First-principles data

compound	system	theory	remark	adsorption energy (negative if bound) [eV]
AlMe2Cl adsorbed on bare Si(100), with buckled dimers (p(2×2))	molecularly adsorbed at 0.85 per nm²	ωB97M-V//r²SCAN+rVV10	the same calculation in r2SCAN+rVV10 missed its lab check; partly dissociated, with a bond stretched by over 18%; counts from the monomer, though the vapour can be largely dimers; at best metastable, as a reacted form is lower in r2SCAN+rVV10	-2.07
InMe3 adsorbed on β-Si3N4(0001) with 6.0 OH and 6.0 NH per nm²	molecularly adsorbed at 0.67 per nm²	ωB97M-V//r²SCAN+rVV10	not checked against measurements; the surface is metastable, as it has a lower form	-0.83